HSE06 on r²SCAN geometries gives an O atom (bonded to 1 In, 1 Ga and 1 Zn; 3.62 Å from the defect) at two interstitial H from a split H2 (charge 0; as one H on metal and a hydroxyl; the metals nearest to either H are Zn at 1.6 Å, Zn at 2.5 Å, In at 2.6 Å, In at 2.6 Å and In at 2.8 Å) in amorphous indium gallium zinc oxide with an atomic ratio of In:Ga:Zn = 1:1:2 (remark: such values missed their lab check; a learned potential made the glass) a nuclear quadrupole coupling constant C_Q of ¹⁷O of 5.87 MHz.
r²SCAN molecular dynamics gives one impact of a neutral 50 eV Ar atom on half-monolayer O on Mo(110), (2×1) structure with O in threefold-coordinated hollow sites (θ = 0° from the surface normal, impact parameter b = 0.72 Å (O, height 1.1 Å) and 0.97 Å (Mo, depth 0.1 Å), T_slab = 0 K, depth = 0 at the topmost host atom, negative above) (remark: one trajectory, not a mean) a slab kinetic energy at 41.2 fs of 30.57 eV, a slab kinetic energy at 52.5 fs of 20.96 eV, a slab kinetic energy at 63 fs of 23.53 eV, a slab kinetic energy at 85.4 fs of 20.43 eV, a slab kinetic energy at 96.5 fs of 14.38 eV and a slab kinetic energy at 137.5 fs of 10.87 eV.
PBEsol ΔSCF on r²SCAN+rVV10 geometries gives a Co atom (bonded to 7 C, and to 2 Hf of the surface) of intact adsorbed CoCp(CO)2 on bare (001) surface of monoclinic HfO2 (coverage 0.95 × 10¹⁴ cm⁻²) (remark: its lab check passed, but had no case like this; the surface is metastable, as it has a lower form; its calibration, in a metal, may not carry over; a bond of the surface opens; less sure for a transition metal in a compound) a Co 2p3/2 core-level binding energy (CLBE, from the surface's pre-adsorption vacuum level, aligned to one measured peak) of 785.10 eV.
ωB97M-V//ωB97X-D3(BJ) predicts that gaseous MnEt(CO)5 (name: pentacarbonyl(ethyl)manganese) (remark: not checked against measurements; far from the other functionals) has a negative-ion vertical detachment energy of 1.69 eV.